Computed values

r2SCAN+rVV10 gives Be2TeSe in Pmm2 a magnetization M of 0.0 Bohr magnetons per atom.
DFT-r2SCAN predicts that SrMg₄O₅ in Cmcm, no. 63 has a magnetization M of 0.0 Bohr magnetons per atom.
r2SCAN+rVV10 predicts that Y₂IrSe₅ in C2, no. 5 has a magnetization M of 0.0 Bohr magnetons per atom.
DFT-r2SCAN gives HgZnSeI₂ in Cm, no. 8 a magnetization M of 0.0 Bohr magnetons per atom.
r2SCAN+rVV10 predicts that SiAs₂S₅ in P2₁2₁2₁, no. 19 has a magnetization M of 0.0 Bohr magnetons per atom.
r2SCAN+rVV10 predicts that CrZn₃P₄ in Pc, no. 7 has a magnetization M of 0.0 Bohr magnetons per atom.
DFT-r2SCAN predicts that V7O8 in I-42m has a magnetization M of 0.0 Bohr magnetons per atom.
DFT-r2SCAN predicts that Co₃ZnGa₃ in P2₁/m, no. 11 has a magnetization M of 0.0 Bohr magnetons per atom.
r2SCAN+U gives MnTi₂GeO₆ in P3̄, no. 147 a magnetization M of 0.0 Bohr magnetons per atom.
r2SCAN+rVV10 gives GaC₃N₅ in P2/m, no. 10 a magnetization M of 0.0 Bohr magnetons per atom.
r2SCAN+rVV10 predicts that ZnSbCl₇ in P1̄, no. 2 has a magnetization M of 0.0 Bohr magnetons per atom.
DFT-r2SCAN predicts that Sr₂LaTaO₆ in P1̄, no. 2 has a magnetization M of 0.0 Bohr magnetons per atom.
DFT-r2SCAN predicts that Co₂FeSi in Fm3̄m, no. 225 has a magnetization M of 1.5 Bohr magnetons per atom. In the lab, it shows a saturation moment per atom of 1.49 μB (bulk).
DFT-r2SCAN gives TiAg₅Hg in P2/m, no. 10 (remark: the magnetic order is undecided) a magnetization M of 0.0 Bohr magnetons per atom.
DFT-r2SCAN predicts that Cr3SiP2 in Pnma has a magnetization M of 0.0 Bohr magnetons per atom.
r2SCAN+rVV10 gives VPt₂Sb₃ in P1, no. 1 a magnetization M of 0.0 Bohr magnetons per atom.
DFT-r2SCAN predicts that Hf₄GaSb₃ in R3, no. 146 has a magnetization M of 0.0 Bohr magnetons per atom.
DFT-r2SCAN predicts that Li₂IrTeSe₅ in Pmn2₁, no. 31 has a magnetization M of 0.0 Bohr magnetons per atom.
r2SCAN+rVV10 gives Sc₄MnCo₆Si in P3̄m1, no. 164 a magnetization M of 0.2 Bohr magnetons per atom.
DFT-r2SCAN gives SrCrCoPdP₃ in Pbcm, no. 57 (remark: the magnetic order is undecided) a magnetization M of 0.4 Bohr magnetons per atom.
r2SCAN+U+rVV10 predicts that TiO(NO₃)₂ (titanyl nitrate) in P2₁/m, no. 11 has a magnetization M of 0.0 Bohr magnetons per atom.
DFT-r2SCAN predicts that Pd3Ge2O5 in Pmn21 (remark: the magnetic order is undecided) has a magnetization M of 0.0 Bohr magnetons per atom.
DFT-r2SCAN predicts that SrY₃Cu₄O₈ in R3̄m, no. 166 has a magnetization M of 0.1 Bohr magnetons per atom.
DFT-r2SCAN predicts that CuSc₃O₅ in P1̄, no. 2 has a magnetization M of 0.0 Bohr magnetons per atom.
DFT-HSE06 predicts that Cu5FeO4 in C2 has a magnetization M of 0.0 Bohr magnetons per atom.
DFT-r2SCAN predicts that KLaNiN2 in Cmce has a magnetization M of 0.0 Bohr magnetons per atom.
DFT-PBEsol gives MgNi₂Al in Fm3̄m, no. 225 a magnetization M of 0.0 Bohr magnetons per atom.
DFT-r2SCAN predicts that Mo₂CoNiPt₃ in P2₁/m, no. 11 has a magnetization M of 0.0 Bohr magnetons per atom.
DFT-r2SCAN predicts that TiGe₂O₆ in C2/c, no. 15 has a magnetization M of 0.0 Bohr magnetons per atom.
DFT-r2SCAN gives YMn3Cu2 in P6/mmm (remark: the magnetic order is undecided) a magnetization M of 0.6 Bohr magnetons per atom.
DFT-r2SCAN gives half-Heusler CoMnTe a magnetization M of 1.3 Bohr magnetons per atom.
DFT-r2SCAN predicts that Mn₂NF in I4₁/amd, no. 141 has a magnetization M of 0.0 Bohr magnetons per atom.